- tetragonal CdMnAl₄Se₈ [P4̄]: r²SCAN+rVV10 bulk elastic modulus 41 GPa
- trigonal BiNiIO₆ [P312]: r²SCAN+U bulk elastic modulus 139 GPa
- trigonal Hf₃TiIn₂C₂ [P3m1]: DFT-r2SCAN bulk elastic modulus 137 GPa
- AgGaTeSe [Cc]: r²SCAN+rVV10 bulk elastic modulus 55 GPa
- orthorhombic RaCu(PO₄)F [P2₁2₁2₁]: r²SCAN+U bulk elastic modulus 83 GPa
- monoclinic YTh₃ [C2/m]: DFT-r2SCAN bulk elastic modulus 50 GPa
- rhombohedral Sc₃InSe₆ [R3]: DFT-r2SCAN bulk elastic modulus 70 GPa
- tetragonal TcCo₂Ga₄ [P4/mmm]: DFT-r2SCAN bulk elastic modulus 166 GPa